formula & space group & system & method & result & observed \\
\hline
Cd4 Mg2 S1 Se1 Te4 & Cm & - & hybrid DFT (HSE06) & volume 32 Å³/atom & - \\
monoclinic O$_6$PtSr$_2$Te & C2/m, no. 12 & - & LC-ωPBE+SOC & computed band gap 8.7 eV & - \\
orthorhombic AsBaF & Cmcm, no. 63 & under biaxial strain of -1% in the (001) plane & HSEsol+SOC & energy relative to the unstrained cell 1.594 meV/atom; mean in-plane stress, positive in tension -1.172 GPa & - \\
rhombohedral Hf$_2$NiRu$_3$ & R-3m, no. 166 & - & DFT-PBEsol & volume 15 Å³/atom & - \\
rhombohedral Ga$_4$In$_3$P$_7$ & R3m, no. 160 & - & DFT-PBEsol & transverse speed of sound in a polycrystal 3.043 km/s; elastic Debye temperature 357.9 K & - \\
orthorhombic antimony selenide & - & - & hybrid DFT (HSE06) & computed band gap 1.4 eV & band gap 1.2 eV (300 K) \\
CuZnScSe3 & Cm & - & HISS & volume 24 Å³/atom & - \\
trigonal N$_3$ScTi$_2$ & P-3m1, no. 164 & - & hybrid DFT (HSE06) & computed band gap 0.0 eV & - \\